Computed values

Within MS-PBEl, a neutral Ga vacancy defect (next to 3 P) in Ga4NP2Sb in P3m1 (32-atom cell, from the pure elements) (remark: doubtful: it includes the strain energy of another functional's geometry) is found to have an energy of formation of 0.57 eV.
Within SOGGA, C5MoTa5 in P1 (remark: doubtful: it includes the strain energy of another functional's geometry) is found to have a formation energy referenced to the C2/m phases of Mo6C5 and Ta6C5 of -6.839 meV/atom.
GeNi3PdSi in P3m1 was studied in r²SCAN+rVV10, where its electronic density of states near the Fermi level (within about 0.2 eV) equals 0.534 states/eV per atom.
Within PBEsol, a neutral La vacancy defect in GaLa2Sb4 in P-4m2 (28-atom cell) is found to have an electronic density of states near the Fermi level (within about 0.4 eV) of 0.322 states/eV per atom.
S at the O position (2-fold site) in As2CaGa2O7 in R32 (14.3% S) was studied in HSE06, where its calculated maximum gap around the Fermi energy equals 3.996 eV and its calculated E_gap (HOMO-LUMO) equals 3.996 eV.
La at the Zr position in Al4C5Zr2 in R-3m (1 in 8) was studied in AM05 (remark: doubtful: it includes the strain energy of another functional's geometry), where its energy of substitution equals 3.72 eV.
A neutral Ta self-interstitial in Hf2MoSi2Ta in Pmc21 (24-atom cell) was studied in HSEsol, where its electronic density of states near the Fermi level (within about 0.4 eV) equals 0.265 states/eV per atom.
BaSr5O6 in C2/m was studied in rigid-ion Morse (force field), where its lowest Γ-point phonon frequency excluding acoustic modes (imaginary reported as negative) equals 100.7 cm^-1.
Pd at the Au position in AuSr4Zn3 in Pmm2 (1 in 4) was studied in r²SCAN, where its electronic density of states near the Fermi level (within about 0.4 eV) equals 0.724 states/eV per atom.
The (100) surface of BaBiS2F in P4/nmm (6.3 Å film) was studied in PBEsol, where its γ_surf equals 0.64 J/m².
A neutral Ti-on-Hf antisite defect in Hf2Si2Ti in P4/mbm (30-atom cell, from the pure elements) was studied in HSE06 (remark: doubtful: it includes the strain energy of another functional's geometry), where its energy of formation equals 0.26 eV.
Within r²SCAN, Si at the O position in pyrite-type ruthenium(IV) oxide (3.12% Si) is found to have an a-axis length of 4.873 Å, a ⟨d⟩ from the doped site to its 3 NNs of 2.063 Å and a per-atom volume change ΔV/V0 of 2.161 %.
Within r²SCAN, Cs2KRbTe2Se4 in Cm is found to have an atomic volume of 37.4 Å³ per atom.
Within HSE06, Zr4AuGa in P4/mcc is found to have a calculated E_gap of 0.00 eV.
In at the Pb position (site 1 of 4) in ordered Pb2SnSe2.5Te0.5 in P3m1 (1 in 12) was studied in PBEsol (remark: doubtful), where its total spin moment ms of the cell equals 0.301 μB and its highest spin moment of any atom equals 0.057 μB.
Within PET-MAD-S 1.6 (machine-learned potential), As2CuY2 in P63/mmc is found to have a lowest Γ-point phonon frequency excluding acoustic modes (imaginary reported as negative) of 64.99 cm^-1.
Within PET-MAD-S 1.6 (machine-learned potential), a neutral Se vacancy defect (site 6 of 8) in S2Se8Sn3Ta2 in P3m1 (45-atom cell, from the pure elements) (remark: doubtful: it includes the strain energy of another functional's geometry) is found to have an energy of formation of 1.40 eV.
Within r²SCAN+D3(BJ)-ATM, Sc2Ir2O7 in Fd-3m is found to have an electronic density of states near the Fermi level (within about 0.4 eV) of 0.474 states/eV per atom.
Mn at the Co position in Al3Co2 in I4/mmm (1 in 10) was studied in LDA (remark: doubtful: it includes the strain energy of another functional's geometry), where its energy of substitution equals 1.44 eV.
Within r²SCAN+SOC, Ca3AgIn2 in P4/mmm (remark: doubtful) is found to have an electronic density of states near the Fermi level (within about 0.2 eV) of 0.481 states/eV per atom.
A (11-20)-oriented surface of lanthanum fluorosulfide in P-6m2 (12.3 Å film) was studied in PBEsol, where its electron affinity χ equals 3.33 eV.
Within SevenNet-l3i5 (machine-learned potential), GdO4Ru in P21/c (remark: not the ground state) is found to have an atomic volume of 12.6 Å³ per atom.
Within HSE06, a (11-20)-oriented surface of C4Hf2SiZr in P3m1 (3.5 Å film) is found to have a calculated E_gap of 1.56 eV.
Within MS-PBEl, Mg3WPt12 in P4/mmm is found to have an electronic density of states near the Fermi level (within about 0.4 eV) of 0.663 states/eV per atom.
A neutral N vacancy defect in NSi3Zr5 in P-31m (54-atom cell) was studied in r²SCAN+SOC, where its electronic density of states near the Fermi level (within about 0.4 eV) equals 0.444 states/eV per atom.
A neutral Al vacancy (next to 4 P) in Al3NP2 in P63mc (48-atom cell) was studied in PBEsol+D3, where its calculated E_gap (HOMO-LUMO) equals 0.000 eV.
Within HISS, Cl substituting for F in Ag2H2OFI in P21 (1 in 4) (remark: doubtful: this method may have relaxed the cell to another structure than the given one) is found to have a calculated maximum gap around the Fermi energy of 3.346 eV and a calculated E_gap (HOMO-LUMO) of 3.346 eV.
ordered CdGa4P4Se0.5S0.5 in Pm was studied in PBEsol, where its electron band mass equals 0.11 m0.
A (110)-oriented surface of Ag4Al3Cu in P2/m (7.4 Å film) was studied in r²SCAN (remark: doubtful: the cells may differ in a second way, such as a distortion that only some of them made, so their differences needn't come from the stated change), where its γ_surf equals 0.82 J/m².
Within BLYP, Bi at the Cd position in cadmium diarsenide in I4122 (1 in 8) (remark: doubtful: the moment doesn't fit the electron count, so bands are partly filled on this k-mesh) is found to have a total spin moment ms of the cell of 0.512 μB and a highest spin moment of any atom of 0.126 μB.
A neutral Ru vacancy defect in Mo3Ru in Pm-3n (32-atom cell) was studied in r²SCAN, where its mean outward NN displacement Δr around the defect equals -0.057 Å and its largest displacement of a host atom equals 0.058 Å.
MgAl2SnAs4 in I-42m was studied in r²SCAN, where its calculated E_gap equals 1.53 eV.